Computed values

RPBE run on isolated Co adatom on Cu(100) whose top layer contains Sb at a fraction of 1/4 (remark: not checked against measurements; the adatom is metastable, as it's lower once it enters or rearranges the surface; it may sink or react before it hops; the added element's arrangement is assumed) finished: exchange-mechanism migration barrier of the adatom at the surface = 0.112 eV
RPBE run on isolated Cu adatom on Al(111) whose top layer contains Ge at a fraction of 1/4 (remark: not checked against measurements; the adatom is metastable, as it's lower once it enters or rearranges the surface; the added element's arrangement is assumed) finished: exchange-mechanism migration barrier of the adatom at the surface = 0.131 eV
r2SCAN+rVV10 run on Cu adatom on pseudomorphic 2 ML Ag/Ru(0001) (remark: not checked against measurements; the adatom is metastable, as it's lower once it enters or rearranges the surface; it may sink or react before it hops; a lower route may have been missed; the added element's arrangement is assumed) finished: exchange-mechanism migration barrier of the adatom at the surface = 0.673 eV